Computed values

Sc2Sn3TeO12 (space group Cmm2) by HSE06 hybrid DFT → computed lowest direct bandgap 3.39 eV
C₃NTa₅Ti (space group P1) by r2SCAN meta-GGA → total magnetic moment per atom 0.00 μB/atom
FeNiO₃ (space group R3̄) by r2SCAN meta-GGA → volume per atom 9.4 Å3/atom
AlB₂CoO₆ (space group P2/c) by r2SCAN+U → r2SCAN+U phonon thermal conductivity in the a direction at room temperature from Boltzmann transport theory 41.25 W/m·K, b-axis κL at room temperature from the phonon BTE with r2SCAN+U 43.55 W/m·K, c-axis lattice thermal conductivity at room temperature from the Boltzmann transport equation with r2SCAN+U 45.27 W/m·K, maximum directional κL at room temperature from the r2SCAN+U phonon Boltzmann transport equation 47.25 W/m·K, MFP above which phonons contribute half of κL at room temperature from the Boltzmann transport equation with r²SCAN+U 76.0 nm, r2SCAN+U BTE mean phonon thermal conductivity at room temperature neglecting phonon-isotope scattering 44.13 W/m·K